First-principles data

According to LAK on r2SCAN geometries, In2O3 (Ia-3) doped on O sites at an atomic ratio H/(H + O) = 4.17% (1.9×10²¹ cm⁻³) (periodically doped with neutral impurities, r2SCAN cell parameters from before doping, excluding SOC) (remark: not checked against measurements) has a Fermi level above the conduction band edge (undoped host with as many electrons in rigid bands) of 1.654 eV and a density of states at the Fermi level (undoped host with as many electrons in rigid bands) of 2.4e+21 per eV per cm³.